First-principles data

Crystal	Case	Method	Remark	Result
unsupported monolayer h-BN	one impact of a neutral 5 eV O atom, normal incidence, aimed 0.1 Å from the highest B atom, on a line passing 0.10 Å from an B at the top and 1.38 Å from an N at the top, slab at 0 K, depths below the host's highest atom, negative above it	r²SCAN molecular dynamics	the total energy wasn't well conserved; one trajectory, not a mean	slab kinetic energy at 1.2 fs 0.00 eV; slab kinetic energy at 9.2 fs 0.00 eV; slab kinetic energy at 17.3 fs 0.04 eV; slab kinetic energy at 26.8 fs 0.68 eV; slab kinetic energy at 50.7 fs 2.36 eV; slab kinetic energy at 70.4 fs 1.94 eV
α-SiO2(0001) (quartz) with 9.7 geminal Si–OH per nm²	one impact of a neutral 25 eV Ar atom, incident along the normal, aimed at a point 0.1 Å from the highest Si atom, on a line that passes 1.36 Å from O at the top and 1.42 Å from O 0.2 Å below the top, slab at 0 K, depths below the host's highest atom, negative above it	r²SCAN molecular dynamics	the total energy wasn't well conserved; one trajectory, not a mean	slab kinetic energy at 279 fs 7.65 eV
initially bare Cu(111) after adding 9.1 Cl per nm²	one impact of a neutral 15 eV Ar atom, perpendicular incidence, impact site 0.1 Å from the centre of the largest hollow among the top atoms, path missing Cu (0.5 Å below the top) by 0.09 Å and Cu (2.5 Å below the top) by 1.39 Å, slab temperature 0 K, depth origin at the host's highest atom, increasing downward	r²SCAN molecular dynamics	one trajectory, not a mean	slab kinetic energy at 1.3 fs 0.00 eV; slab kinetic energy at 8.9 fs 0.00 eV; slab kinetic energy at 16.6 fs 0.00 eV; slab kinetic energy at 24.3 fs 0.01 eV; slab kinetic energy at 34.9 fs 3.48 eV; slab kinetic energy at 60.2 fs 6.56 eV
bare Si(100), with buckled dimers (p(2×2))	one impact of a neutral 25 eV Ar atom, incident at 55° from the normal, on a line that passes 0.80 Å from Si at the top and 1.31 Å from Si 1.4 Å below the top, slab at 0 K, depths below the host's highest atom, negative above it	r²SCAN molecular dynamics	one trajectory, not a mean	slab kinetic energy at 1.2 fs 0.00 eV; slab kinetic energy at 7.1 fs 0.00 eV; slab kinetic energy at 13.1 fs 0.02 eV; slab kinetic energy at 19.2 fs 0.25 eV; slab kinetic energy at 26 fs 3.56 eV; slab kinetic energy at 34.2 fs 10.62 eV
adsorbate-free monoclinic HfO2(-111)	one impact of a neutral 50 eV Kr atom, incidence ⊥ surface, O 0.80 Å off the incident axis at depth 1.2 Å, Hf 1.59 Å off it at depth 1.2 Å, slab T = 0 K, depth from the top host atom (+ below, − above)	r²SCAN molecular dynamics	one trajectory, not a mean	slab kinetic energy at 534.1 fs 9.78 eV
bare TiN(100) surface	one impact of a neutral 50 eV Ar atom, along the surface normal, targeted 0.1 Å off the highest Ti atom, path 0.10 Å from Ti (0.2 Å deep) and 0.10 Å from N (2.2 Å deep), 0 K slab, depth zero at the host's highest atom, positive downward	r²SCAN molecular dynamics	one trajectory, not a mean	slab kinetic energy at 0.8 fs 0.00 eV; slab kinetic energy at 5 fs 0.00 eV; slab kinetic energy at 9.2 fs 0.00 eV; slab kinetic energy at 13.4 fs 0.00 eV; slab kinetic energy at 17.7 fs 0.25 eV; slab kinetic energy at 21.9 fs 10.30 eV
bare Si0.5Ge0.5(100), with buckled dimers (p(2×2))	one impact of a neutral 5 eV H atom, incident along the normal, aimed at a point 0.1 Å from the highest Si atom, on a line that passes 0.10 Å from Si 0.9 Å below the top and 1.97 Å from Ge 3.1 Å below the top, slab at 0 K, depths below the host's highest atom, negative above it	r²SCAN molecular dynamics	one trajectory, not a mean	slab kinetic energy at 11 fs 0.50 eV; slab kinetic energy at 13 fs 0.44 eV; slab kinetic energy at 54.2 fs 0.15 eV